La4SiTe2S in No. 10 / r2SCAN+rVV10 / C_abs/V of a small sphere in water (400–700 nm): 14 μm²/μm³ / C_abs/V of a small sphere in water (700–1350 nm): 14 μm²/μm³
C6H10 in No. 2 / r2SCAN+rVV10 / stiffness coefficient c45: -0.5 GPa / stiffness coefficient c46: -0.8 GPa / stiffness coefficient c56: -1.1 GPa
Sc4GeTeSe2 in P2/m / r²SCAN / absorptive part of the interband relative permittivity at 0.5 eV: 7.4 / absorptive part of the interband relative permittivity at 0.75 eV: 6.1 / absorptive part of the interband relative permittivity at 1 eV: 11 / absorptive part of the interband relative permittivity at 1.25 eV: 9.9 / absorptive part of the interband relative permittivity at 1.5 eV: 9.2 / absorptive part of the interband relative permittivity at 2 eV: 11
Cu7Si2 in No. 164 / r²SCAN / average Bader volume of Cu: 11.2 Å3 / average Bader volume of Si: 13.3 Å3
CeAl2PuO6 in C2 / r2SCAN+U / size of the spin moment per cerium atom with spin-orbit interaction included: 0.95 μ_B / size of the spin moment per plutonium atom with spin-orbit interaction included: 4.36 μ_B / total spin magnetic moment with spin-orbit coupling: 5.84 μB per formula unit
Ba6InSn2 in No. 71 / r²SCAN / density of states at the Fermi level: 0.56 per eV per atom
Ca6Au5Sn in No. 71 / r²SCAN / atomic volume: 24 Å^3/atom
Pb3CrO6 in Cmc21 / r2SCAN+rVV10 / NN Cr–O separation: 1.62 angstrom / NN Pb–O separation: 2.27 angstrom
BiCoS in No. 198 / HSE / calculated smallest direct gap: 1.09 eV / calculated band-gap energy (incl. SOC): 0.75 eV / calculated minimum direct band gap with spin-orbit coupling: 0.98 eV
Cs2SbH in No. 62, Mössbauer hyperfine parameters of 121Sb / r2SCAN+rVV10 / isomer shift at Sb nuclei (InSb standard): 0.65 mm/s / e²qQ for Sb: -20.90 mm/s / Sb-site Vzz: 47.7 ×10²¹ V/m² / Sb-site field-gradient asymmetry parameter: 0.02
FeC6O3SCl2 in No. 2 / r2SCAN+rVV10 / NN C–O separation: 1.14 angstrom / smallest carbon–carbon separation d_min: 1.38 angstrom / NN C–Cl separation: 1.71 angstrom / NN Fe–C separation: 1.76 angstrom / NN C–S separation: 1.77 angstrom
Mg30NiAlO32 in No. 123 / r2SCAN+U / E_form: -3.0 eV per atom